At the DFT-HSE06 level, the neutral point defect Va_Sr (4-fold site) in orthorhombic Sr5Pd2Ag (space group Fmmm, orthorhombic) (cell size N_atoms = 32) shows a N(E) within ~0.4 eV of E_F of 0.522 states/eV per atom. At the DFT-r2SCAN level, P substituting for S in Ti2N2S (space group P63/mmc) (1 in 6) shows a N(E) within ~0.4 eV of E_F of 0.146 states/eV per atom. At the GFN1-xTB (tight binding) level, the point defect Ge_S in 1T-niobium disulfide (1/18 substitution) (remark: doubtful: this method may have relaxed the cell to another structure than the given one) shows a N(E) within ~0.4 eV of E_F of 0.902 states/eV per atom. According to HSE12, a neutral Co vacancy (site 1 of 3) in Co5Ge (space group Cmmm) (36-atom cell) (remark: doubtful: the cells may be in different spin or electronic states, so their differences needn't come from the stated change) has a N(E) within ~0.4 eV of E_F of 0.226 states/eV per atom, a spin polarization ratio near the Fermi energy of 0.88 %, a net spin magnetic moment per cell of 51.34 μB and a maximum site-projected spin moment of 2.126 μB. At the r2SCAN+SOC level, LaRhPdGa2 (space group I-4m2) shows a N(E) within ~0.4 eV of E_F of 0.589 states/eV per atom. According to DFT-PBEsol, orthorhombic MnFePt2Ni4 (space group Pmm2, orthorhombic) has a N(E) within ~0.4 eV of E_F of 0.796 states/eV per atom, a spin polarization ratio near the Fermi energy of -15.39 % and a maximum site-projected spin moment of 3.460 μB. At the DFT-PBEsol level, the neutral point defect Va_Rb in tetragonal Rb2NiF5 (space group P4/mmm, tetragonal) (cell size N_atoms = 32) shows a N(E) within ~0.4 eV of E_F of 0.162 states/eV per atom. At the DFT-r2SCAN level, tetragonal Zr2TiAu (space group P4/mmm, tetragonal) shows a N(E) within ~0.4 eV of E_F of 0.852 states/eV per atom. At the r2SCAN+rVV10 level, the neutral point defect Ni_Co (next to 5 Co, 3 Ge, 3 Ni and 2 Si) in orthorhombic Co3NiSiGe (space group Pmn21, orthorhombic) (cell size N_atoms = 24) shows a N(E) within ~0.4 eV of E_F of 0.532 states/eV per atom, a spin polarization ratio near the Fermi energy of -28.70 %, a net spin magnetic moment per cell of 10.26 μB and a maximum site-projected spin moment of 1.187 μB. At the DFT-HSE06 level, the point defect Pt_Co (site 1 of 2) in monoclinic Fe5Co3B8 (space group Cm, monoclinic) (1/6 substitution) shows a N(E) within ~0.4 eV of E_F of 0.248 states/eV per atom, a spin polarization ratio near the Fermi energy of -24.56 %, a net spin magnetic moment per cell of 29.38 μB and a maximum site-projected spin moment of 2.887 μB. According to DFT-HSE06, triclinic Zr3Ti5PN7 (space group P1, triclinic) (near pair) has a N(E) within ~0.4 eV of E_F of 0.347 states/eV per atom. At the SG4 level, tetragonal Zr2TiSi2 (space group P4/mbm, tetragonal) shows a N(E) within ~0.4 eV of E_F of 0.843 states/eV per atom and a Ti3Si2–Zr3Si2 mixing energy (P4/mbm endmembers as reference) of -1.156 meV/atom.